[rev-vdW-DF2] reaction Ir(cod)(Cp)* → Ir(cyclo[CCHCHCHCH])(cod)* + H* on Ir(211) precovered with 7.7 NH per nm², 1.82 nm² cell, cod: 1,5-cyclooctadiene: dTS(C-H), breaking bond = 1.22 Å, absolute value of the transition-state imaginary frequency, frozen slab = 39 cm-1, transition-state net Bader charge of the adsorbate = 0.05 e, E_ZPE(TS) − E_ZPE(IS) = -0.10 eV
[rev-vdW-DF2] cyclo[C(CHCH)CH(O)CHCHCH]* + * → cyclo[C(CHC)CH(O)CHCHCH]* + H* over Rh(100): dTS(C-H), breaking bond = 1.53 Å, absolute value of the transition-state imaginary frequency, frozen slab = 724 cm-1, transition-state net Bader charge of the adsorbate = -0.89 e, E_ZPE(TS) − E_ZPE(IS) = -0.17 eV